DFT results

rhombohedral Se (R$\bar{3}$) by r2SCAN+D3(BJ) -> total-energy difference E − E_P21/c 6.41 meV/atom
α-WO$_3$ (P4/nmm) by PBE (remark: doubtful: it includes the strain energy of another functional's geometry) -> total-energy difference E − E_P21/c 0.69 meV/atom
cubic HfO2 (Fm-3m) by LDA (remark: doubtful: it includes the strain energy of another functional's geometry) -> total-energy difference E − E_P21/c 56.54 meV/atom
orthorhombic HfZrO$_4$ (Cmmm) by WC (remark: doubtful: it includes the strain energy of another functional's geometry) -> total-energy difference E − E_P21/c 0.53 meV/atom